We ran r²SCAN on a Ga atom (bonded to 4 O at 1.82 to 1.91 Å) in amorphous InGaZnO4 of low density (5.53 g/cm³) (defect-free, quenched sample 6) (remark: such values missed their lab check; a learned potential made the glass; the sign means little, as η is near 1) and found that its ⁷¹Ga quadrupole coupling constant (C_Q) is 17.8 MHz and its quadrupolar asymmetry parameter η_Q is 0.96.